Computed values

PBEsol predicts that an In substitutional on Bi in cubic BiSnAg<sub>4</sub> (space group F-43m) (sublattice concentration 1/4) has an average DOS within approximately ±0.4 eV of the Fermi level of 0.310 states/eV per atom.
PET-OMAD-S (machine-learned potential) predicts that the (0001) surface of trigonal Au<sub>6</sub>GeBi<sub>2</sub> (space group P-3m1) (d<sub>slab</sub> = 17.4 Å) has a surface energy γ of 0.74 J/m^2.
HSE06 predicts that orthorhombic VTiZrN<sub>4</sub> (space group Cmc2<sub>1</sub>) (remark: doubtful: the cell and its end members may not have kept one structure) has an alloy formation enthalpy from the Cmcm parent compounds ZrTi<sub>2</sub>N<sub>4</sub> and ZrV<sub>2</sub>N<sub>4</sub> of -23.34 meV per atom.
r2SCAN+SOC predicts that the neutral Ba vacancy in rhombohedral Ga<sub>5</sub>Ba<sub>6</sub>O (space group R-3c) (calculated in a cell of 24 atoms) (remark: doubtful: the average over energy may be far from the value at the Fermi level itself, and can even change the other way) has an average DOS within approximately ±0.4 eV of the Fermi level of 0.425 states/eV per atom.
PBEsol gives tetragonal Hg<sub>2</sub>CdPbSe<sub>4</sub> (space group I-42m) an average volume per atom of 31.1 A^3/atom.
LDA predicts that tetragonal HfCs<sub>2</sub>Br<sub>4</sub>ClI (space group I4mm) has a reciprocal of the direction-averaged inverse hole effective mass of 0.861 mₑ.
PBEsol predicts that a Li substitutional on Pd (4-fold site) in orthorhombic Al<sub>2</sub>Pd<sub>2</sub>Ce (space group Cmme) (sublattice concentration 1/12) has a net spin magnetisation per cell of 3.497 μB and a largest local magnetic moment (spin contribution) of 0.446 μB.
HSE06 gives a Pt substitutional on Au in orthorhombic AgAuRhY (space group Pmmm) (sublattice concentration 1/8) (remark: doubtful) an energy of substitution of -1.12 eV.